YInS2 (R-3m), at the lattice parameters of ScInS2
functional: HSE06 hybrid DFT
calculated bandgap: 1.2 eV

YLaPdCu (F-43m)
functional: HSE06 hybrid DFT
calculated bandgap: 0.0 eV

Zr2Ni2GeSi (P4mm), at the lattice parameters of Nb2Ni2GeSi
functional: PBEsol+DMFT
calculated bandgap: 0.0 eV

SnS2 (Fd-3m), +1.8% shear strain between [001] and [110]
functional: HLE17
calculated bandgap: 1.6 eV
expt.: unstrained SnS2 (hexagonal, P-3m1): band gap 2.3 eV